DFT results

monoclinic Ga₂O₃, carbon-lithium pair (C_{O}–Liᵢ), charge -1, on the O site with 4 Ga at 1.87 to 2.07 Å, atom: Li with 3 O at 1.80 to 1.89 Å, 1 C at 2.21 Å and 2 Ga at 2.25 to 2.30 Å, part of the defect by HSE06 ΔSCF on r2SCAN geometries (remark: such values missed their lab check, which had only other elements) → Li 1s XPS chemical shift vs. Li on the Ga site (q = -2) 0.72 eV